crystal	space group	case	functional	remark	work function [eV]
BiSn₃Cu₂Au₂	P3m1, trigonal	(112̄0) slab, thickness t = 8.6 Å	LDA	-	4.6
L12 InPt₃	-	(1 1 1) slab, thickness t = 6.9 Å	r2SCAN+D3(BJ)+SOC	-	5.0
inverse Heusler Fe2CoSi	F-43m	(110) surface, 5.9 Å film	optB88-vdW	-	4.8
GaHf₂C	P6₃/mmc, hexagonal	(112̄0) slab, thickness t = 8.1 Å	r2SCAN+SOC	-	3.2
LaYAgCu	-	(110) film, about 8 Å thick, with Au for the outermost Ag	HSE06	-	3.0
AuPd	Pmma, orthorhombic	(1 0 0) slab, thickness t = 4.7 Å	HSE06	doubtful: the k-mesh, or the interpolation on it, may be too coarse	5.3
InCoSc₂	P4/mmm, tetragonal	(1 1 0) slab, thickness t = 4.5 Å	r2SCAN	-	3.9
WV₄	R3̄m, rhombohedral	(112̄0) slab, thickness t = 8.5 Å	LDA	-	5.0
TaNiSi	Pnma	(100) surface, 6.2 Å film	MVS	-	5.0
W₄VNb₅	P4/mmm, tetragonal	(1 1 0) slab, thickness t = 9.0 Å	HSE12	-	4.8
η-Sn₄Au	Ccce, orthorhombic	(1 0 0) slab, thickness t = 9.8 Å	PBEsol	-	4.3
PdRhBaSb₂	-	slab model of the (100) surface, ca. 9 Å thick, in the ordered crystal's own setting, outermost Rh sites occupied by Co	mBEEF	doubtful	3.9
Ag2Cu4Al	R3m	(11-20) surface, 4.1 Å film	PBEsol	-	4.5
Au₂Pt₇	P3̄1m, trigonal	(101̄0) slab, thickness t = 8.4 Å	r2SCAN	-	5.3
Zn₂Pt₃V	-	slab model of the (110) surface, film thickness ca. 8 Å, Miller indices {110} in the underlying tetragonal lattice, Au substitution at the outermost Pt positions	r2SCAN	doubtful	4.7
CaLa5	P4/mmm	(110) surface, 5.1 Å film	HSEsol	-	2.7
K₂BF₆	Cm, monoclinic	(0 1 0) slab, thickness t = 7.8 Å	r2SCAN+rVV10	-	7.6
CaLa2Zn	P4mm	(110) surface, 10.3 Å film	r2SCAN+SOC	-	2.8
Pt7Sn3	C2/m	(100) surface, 22.8 Å film	N12	-	4.2
La5Ag3	P4/mmm	(110) surface, 13.3 Å film	r2SCAN	-	2.8
Fe3Ge2	R-3m	(10-11) surface, 16.7 Å film	PBEsol	-	4.7
MgScRhPt	F-43m	(110) surface, 8.9 Å film	MS-B86bl	-	4.0
In₄AuNi	P4/mmm, tetragonal	(1 0 1) slab, thickness t = 7.3 Å	HSE06	-	4.1
BiAgMg	P4/nmm, tetragonal	(0 0 1) slab, thickness t = 13.7 Å	EV93	doubtful	3.3